DFT results

Formula; Symmetry; Case; Method; Remark; Result
rhombohedral AgSbTe2; -; -; GGA-PBEsol; -; density of states within about 0.4 eV of the Fermi energy 0.265 states/eV per atom
Hf2GaSb3; P-4m2; point defect Pb_Ga, 1 in 4; r2SCAN+rVV10; -; density of states within about 0.4 eV of the Fermi energy 0.348 states/eV per atom
NbW2MoSe8; P3m1; point defect N_Se (site 4 of 8), 1 in 24; GFN1-xTB (tight binding); -; density of states within about 0.4 eV of the Fermi energy 0.394 states/eV per atom
Ti3Co3GeSi2; P31m; point defect V_Ti⁰, 27-atom cell; vdW-DF-C09; -; density of states within about 0.4 eV of the Fermi energy 0.730 states/eV per atom
Mo6GaSb; Pm-3; point defect V_Sb⁰, 32-atom cell; GGA-PBE; -; density of states within about 0.4 eV of the Fermi energy 0.540 states/eV per atom
TaAlB4; Pmmm; neutral B vacancy (site 1 of 2), 24-atom cell; GGA-PBE; -; density of states within about 0.4 eV of the Fermi energy 0.147 states/eV per atom
Zr2TiN3; P-3m1; -; r²SCAN; -; density of states within about 0.4 eV of the Fermi energy 0.337 states/eV per atom
TaMoN; P4/nmm; -; GGA-PBEsol; -; density of states within about 0.4 eV of the Fermi energy 0.284 states/eV per atom
C14 Laves phase KAu2; -; -; PW91; -; density of states within about 0.4 eV of the Fermi energy 0.249 states/eV per atom
Heusler TiFe2Sn; Fm-3m; -; rSCAN; -; density of states within about 0.4 eV of the Fermi energy 0.284 states/eV per atom
VTaNbC3; P3m1; -; WC; -; density of states within about 0.4 eV of the Fermi energy 0.435 states/eV per atom
GeSi2C2Sn; P3m1; neutral Sn vacancy, 24-atom cell; r²SCAN; -; density of states within about 0.4 eV of the Fermi energy 0.241 states/eV per atom
Ti2NbAl9; P-1; -; revPBE; -; density of states within about 0.4 eV of the Fermi energy 0.359 states/eV per atom
MoNiP; P-62m; -; r2SCAN+SOC; -; density of states within about 0.4 eV of the Fermi energy 0.612 states/eV per atom
IrCu; P-6m2; point defect V_Ir⁰, 36-atom cell; GGA-PBEsol; -; density of states within about 0.4 eV of the Fermi energy 1.042 states/eV per atom
tetragonal CsO2; I4/mmm; Ba substituting for Cs, 1 in 8; GGA-PBEsol; doubtful; density of states within about 0.4 eV of the Fermi energy 1.146 states/eV per atom
Ta2Nb2C3; R3m; Mn substituting for Nb (3-fold site), 1 in 8; GGA-PBEsol; -; "density of states within about 0.4 eV of the Fermi energy 0.393 states/eV per atom; degree of spin polarisation around E_F 3.77 %; total spin moment per cell 2.021 μ_B; max. atomic spin moment m_s 2.068 μ_B"
AgTaS3; Cmcm; point defect Cu_i⁰, 30-atom cell; GGA-PBEsol; doubtful; density of states within about 0.4 eV of the Fermi energy 0.130 states/eV per atom
IrPtSi2; Pmn21; -; GGA-PBE; -; density of states within about 0.4 eV of the Fermi energy 0.147 states/eV per atom
Sc6InSnC2; Fm-3m; -; GGA-PBEsol; doubtful; density of states within about 0.4 eV of the Fermi energy 0.332 states/eV per atom
In3P2As; P-3m1; -; WC; -; density of states within about 0.4 eV of the Fermi energy 0.467 states/eV per atom
L12 HfRh3; -; point defect Zr_Hf, 1 in 8; GGA-PBEsol; -; density of states within about 0.4 eV of the Fermi energy 0.885 states/eV per atom
TaWS3Te; P3m1; -; optB86b-vdW; doubtful; density of states within about 0.4 eV of the Fermi energy 0.392 states/eV per atom
InLiO; P4/mmm; point defect Hg_In, 1 in 8; GGA-PBEsol; -; density of states within about 0.4 eV of the Fermi energy 0.185 states/eV per atom
Ta2TiC3; I4/mmm; point defect Nb_Ti, 1 in 5; GGA-PBEsol; -; density of states within about 0.4 eV of the Fermi energy 0.307 states/eV per atom
Ge3C; P3m1; point defect Ga_Ge (next to 4 Ge), 1 in 27; SCAN; -; density of states within about 0.4 eV of the Fermi energy 0.191 states/eV per atom
Pt3NiSi4; P21/m; -; rev-vdW-DF2; -; density of states within about 0.4 eV of the Fermi energy 0.272 states/eV per atom
SnSTe; P3m1; point defect Sb_Te (site 2 of 2), 1 in 8; rev-vdW-DF2; -; density of states within about 0.4 eV of the Fermi energy 0.513 states/eV per atom
Mg6CuSb; Amm2; point defect Cd_Mg (next to 2 Cu and 10 Mg), 16.7% Cd; r²SCAN; -; density of states within about 0.4 eV of the Fermi energy 0.286 states/eV per atom
Ga2NAs; P3m1; point defect As_i⁰, 36-atom cell; r²SCAN; -; density of states within about 0.4 eV of the Fermi energy 0.162 states/eV per atom
W3NbS7Se; P3m1; -; LDA (VWN); -; density of states within about 0.4 eV of the Fermi energy 0.206 states/eV per atom
SnSi5C4Ge2; P3m1; -; DFT-LDA; -; density of states within about 0.4 eV of the Fermi energy 0.164 states/eV per atom